Calculated properties

Compound; Symmetry; System; Method; Remark; Result
reaction AlH2* + CuI* → AlH2I* + Cu* on Cu(111); -; -; rev-vdW-DF2; -; "breaking Cu-I bond distance at the TS 3.07 angstrom; absolute value of the transition-state imaginary frequency, frozen slab 47 cm⁻¹; net Bader charge of the adsorbate at the transition state 0.32 e"
gaseous MoO2Cl; -; name: chlorodioxomolybdenum; binary-encounter-Bethe (BEB) theory on G0W0 levels//ωB97X-D3(BJ); not checked against measurements; "kiz (Maxwellian, Te = 2 eV) 1.6e-16 m³/s; kiz (Maxwellian, Te = 3 eV) 1.6e-15 m³/s; kiz (Maxwellian, Te = 5 eV) 1.2e-14 m³/s; kiz (Maxwellian, Te = 10 eV) 6.7e-14 m³/s"
bond-breaking step MoCl₅* → MoCl₄* + Cl* on chlorine-precovered molybdenum (321), 7.2 Cl nm⁻²; -; slab area 1.11 × 10⁻¹⁴ cm² per cell; rev-vdW-DF2; "this method missed its lab check on clean surfaces' barriers; the layer rearranges into a higher form than its reference, and a lower one may exist; the barrier may be too high, as the path starts above the reactants' lowest state; no saddle was found on the path"; barrier along the proposed path, relative to the adsorbed reactant 0.27 eV
amorphous gallium-zinc oxide (1:5 Ga:Zn); -; O atom (bonded to 4 Zn at 1.94 to 2.16 Å), pristine, quenched model 3; LAK on r2SCAN geometries; "such values missed their lab check; a learned potential made the glass"; ¹⁷O quadrupole coupling constant (C_Q) 1.84 MHz
H in place of one Rh atom in the top plane of the Rh(110) surface; -; H sits at the side of the vacancy, whose formation is included; RPBE on rescaled rev-vdW-DF2 geometries; the same calculation in rev-vdW-DF2 missed its lab check on pure metals; "E_sub(H_Rh), references ½ H₂ gas and solid Rh 0.22 eV; solute segregation energy (zero at the corresponding site 5.2 Å deep, negative where this site is more stable) -1.31 eV"
A-type La₂O₃; -; F-Zr pair (F_O–Zr_La), charge +1, spin 1/2, on the O site with 6 La at a mean 2.73 Å, about C1 symmetry, nucleus: Zr with 5 O at 2.06 to 2.16 Å, part of the defect and with the most spin; PBEsol on HSE06 geometries; -; N↑ − N↓ in the atom's Voronoi cell 0.254 electrons
amorphous gallium-zinc oxide (1:1 Ga:Zn); -; "O atom (bonded to 1 Ga and 3 Zn; to 1 Ga and 2 Zn without the defect; 2.76 Å from the defect) at an O vacancy with one H 3.9 Å away (charge -1; as H on metal; the missing O was bonded to 3 Ga; the metals nearest to the vacant site are Ga at 1.3 Å, Ga at 1.5 Å, Zn at 1.8 Å, Zn at 3.2 Å and Zn at 3.3 Å)"; LAK on r2SCAN geometries; "such values missed their lab check; a learned potential made the glass; metals trap two of the electrons"; ¹⁷O quadrupole coupling constant (C_Q) 4.00 MHz
Ti; P63/mmc; free-standing 0.7 nm thick (0001) film, 3 atomic layers, 300 K, current along [11-20]; PBEsol on rescaled r2SCAN geometries; "not checked against measurements; functionals differ widely on its moments"; "width-normalized ballistic conductance at ΔEF = -0.2 eV 9.50 G₀/nm; width-normalized ballistic conductance at ΔEF = -0.1 eV 9.44 G₀/nm; width-normalized ballistic conductance at ΔEF = +0.1 eV 11.2 G₀/nm; width-normalized ballistic conductance at ΔEF = +0.2 eV 11.3 G₀/nm"
TiN; Fm3̄m; ordered substitutional alloy with Si occupying 1/8 of the Ti sites, neutral Ti7SiN8 cell of symmetry Fm-3m, in tension along [100], other stresses relaxed; r²SCAN; past the peak, where the crystal may have given way; ε_trans (⊥ load, ⊥ [010]) at ε_axial = +14.1% -2.3 %
In-substituted Pbca HfO₂ (antipolar orthorhombic), In/(all cations) = 6.25%, compensating O vacancy site fraction = 1.56%; -; polar-phase (111) in-plane lattice, ε∥ = +2%, this phase in its lowest-energy epitaxial orientation, single quasirandom Hf₃₀In₂O₆₃ supercell; r2SCAN+rVV10; not checked against measurements; theoretical electronic band gap (counting any defect levels) 4.29 eV
monoclinic ZrO₂; -; interstitial Sb (Sbᵢ) diffusion, path: the lowest for long-range travel within one plane, charge -1; GGA-PBEsol; "a rival form or path lies close; not checked against measurements"; "lowest eigenvalue of the saddle-point elastic dipole tensor relative to the orientation-averaged ground state (positive for lattice expansion) -5.2 eV; intermediate principal value of the saddle-point elastic dipole tensor relative to the orientation-averaged ground state (positive = expansive) 10.4 eV; maximum eigenvalue of the elastic dipole difference P_saddle − ⟨Pgs⟩, with ⟨ ⟩ the average over orientations (positive = expansive) 14.7 eV"
Y at the coincidence interface of Mo(110) with TiN(001); -; one solute atom per 0.84 nm², matched at 12:10 surface cells, rotated by 26.2°, TiN strained by -1.9% and -4.1%; GGA-PBEsol; "the same calculation in r2SCAN missed its lab check; an idealized interface, with no sites tried inside the TiN; the fracture surfaces are metastable"; Δ(2γ_int) per solute atom in the Rice-Wang model, solute on the Mo fracture surface (negative = embrittling) -1.65 eV